Compound; System; Method; Remark; Result
InGaZnO₄ (amorphous, low density, 5.53 g/cm³); "O atom (bonded to 3 Ga; 2.57 Å from the defect) at an O vacancy (charge +2; the missing O was bonded to 2 Ga and 2 Zn; nearest metals Zn at 2.1 Å, Ga at 2.3 Å, Ga at 2.4 Å, Zn at 2.4 Å and Ga at 2.9 Å)"; HSE06 on r²SCAN geometries; "such values missed their lab check; a learned potential made the glass"; ¹⁷O quadrupolar coupling constant C_Q 6.57 MHz
amorphous In-Ga-Zn oxide (In:Ga:Zn = 2:1:1); O atom (bonded to 1 In, 1 Ga and 1 Zn at 1.85 to 2.05 Å), defect-free, quenched sample 7; r²SCAN; "such values missed their lab check; a learned potential made the glass; the sign means little, as η is near 1"; "¹⁷O quadrupolar coupling constant C_Q 3.69 MHz; ηQ 0.90"